Calculations on one impact of a neutral 25 eV Cl atom on restructured a-Si3N4 with NH2 and NH (projectile launched perpendicular to the surface, aimed to miss nitrogen 4.2 Å deep by 1.12 Å and silicon 5.2 Å deep by 0.41 Å, 0 K substrate, depths taken from the highest host atom, negative above it) with r2SCAN molecular dynamics (remark: one trajectory, not a mean; a learned potential made the glass) yield a distance from the projectile to its nearest atom (at 33 fs) of 1.93 Å, a distance from the projectile to its nearest atom (at 39 fs) of 1.65 Å, a distance from the projectile to its nearest atom (at 45.4 fs) of 1.63 Å, a distance from the projectile to its nearest atom (at 83.6 fs) of 2.42 Å, a distance from the projectile to its nearest atom (at 241.1 fs) of 2.19 Å and a distance from the projectile to its nearest atom (at 362.5 fs) of 2.09 Å.